Computed values

Calculations on a film of CaMg2 on 4H-SiC(000-1) with r2SCAN with HSE06 band edges (remark: this method failed its lab check) yield a barrier height Φ_Bn of 2.43 eV and a barrier height Φ_Bp of 0.70 eV.
With r2SCAN+rVV10 with HSE06 band edges, we obtain for Ni(001) on YTaO4(010) (M′-fergusonite structure) a barrier height Φ_Bn of 1.22 eV.
Calculations on the Mg-terminated KMgF3(001)–Cu3Au(111) interface with r2SCAN+rVV10 with HSE06 band edges yield a barrier height Φ_Bn of 4.81 eV.
Calculations on Ga_Ge at the NiGe(001)/Ge(001) interface (2D concentration of 1.03×10¹⁴ atoms per cm²) with r2SCAN meta-GGA (remark: the Fermi level reaches a band edge; an idealized interface; this method failed its lab check) yield an electron Schottky barrier height of 0.37 eV and a barrier height for hole injection from the contact of -0.02 eV.
With r2SCAN with HSE06 band edges, we obtain for CaSi on Si(001), with segregated In (remark: this method failed its lab check) a barrier height Φ_Bn of 0.56 eV and a barrier height Φ_Bp of 0.56 eV.
With r2SCAN with HSE06 band edges, we obtain for a film of PtTe on 6H-SiC(0001) (remark: this method failed its lab check) a barrier height Φ_Bn of 0.77 eV and a barrier height Φ_Bp of 2.14 eV.
Calculations on a film of Ni2Si on Si(110), with Sn segregated at the interface with r2SCAN with HSE06 band edges (remark: this method failed its lab check) yield a barrier height Φ_Bn of 0.36 eV and a barrier height Φ_Bp of 0.76 eV.
With r2SCAN+rVV10 with HSE06 band edges, we obtain for the SnO2(100)–Au(111) interface a barrier height Φ_Bn of -0.33 eV. In the lab, Au on SnO2 shows a Schottky barrier for electrons of 0.98 eV (298 K, photoresponse).